{"compound": "molybdenum", "space_group": "Im-3m", "system": "Cu randomly substituted for Mo, concentration of 6.0 per 100 host sites", "method": "DFT-PBEsol", "rms displacement u_rms of atoms from their lattice sites [Å]": 0.04, "maximum principal strain relative to the perfect crystal at equal volume, in any cell, ±2 percentage points [%]": 0.1}